DFT results

CuAuCdGeS3Te in P1, at 4 GPa by HSEsol => calculated bandgap energy 1.1 eV
orthorhombic GeS2 in Fdd2, [010] axis strained uniaxially by +0.8% by r²SCAN => softest optical mode frequency at q = 0 (negative if unstable) 35.89 cm-1
Ta2WTi2 in I4mm by r²SCAN => density ρ 12.47 g/cm3, avg. NN distance rNN 2.783 Å, a-axis lattice constant 3.211 Å, lattice constant c 16.57 Å, mean distance d_avg of the 8 nearest atoms from the Ti site 2.830 Å
Ga4GeSb2Te in I-42m by MS0 (remark: doubtful: the gap is so narrow that the bands may be inverted) => effective mass of electrons 0.02 m_e
monoclinic Ag2HgGeTe2S2 in C2 by vdW-DF => formation energy from the elements -0.2 eV per atom
orthorhombic Na2PbI4 (sodium lead iodide) in Cmmm by GGA-PBEsol => formation energy from the elements -1.2 eV per atom
tetragonal intermetallic TiMoCu6 in P4/mmm by PBEsol+DMFT => largest lasting magnetic moment of any d shell in the paramagnetic regime 0.300 μ_B, max. instantaneous d moment 1.781 μ_B, quasiparticle mass renormalisation 1.224
cubic intermetallic ScTiFe4 in F-43m by GGA-PBEsol (remark: doubtful) => average DOS within approximately ±0.2 eV of the Fermi level 0.901 states/eV per atom, spin polarization near the Fermi level 11.52 %, GH 78.24 GPa, polycrystalline Young's modulus (Hill) 201.7 GPa, C11 238.9 GPa, C12 119.2 GPa
rhombohedral ordered MgHf0.5Ti0.5O3 in R3, [0001] axis strained uniaxially by -0.75% by PBEsol+DMFT => calculated bandgap energy 4.9 eV
infinite-layer CaCuO2, [110] axis strained uniaxially by -0.75% by GGA-PBEsol => average DOS within approximately ±0.2 eV of the Fermi level 0.174 states/eV per atom, mean magnitude of the group velocity on the Fermi surface 6.746 10⁵ m/s, strain energy per atom 0.636 meV atom⁻¹, uniaxial stress (tension positive) -2.386 GPa
tetragonal LaAuCdGe2 (lanthanum gold cadmium germanide) in I-4m2 by GGA-PBEsol => formation energy from the elements -0.5 eV per atom
MgCd3STe3 in Amm2 by PET-OMat-S (machine-learned potential) (remark: without LO-TO splitting) => highest-frequency Γ mode without LO–TO splitting 262 cm-1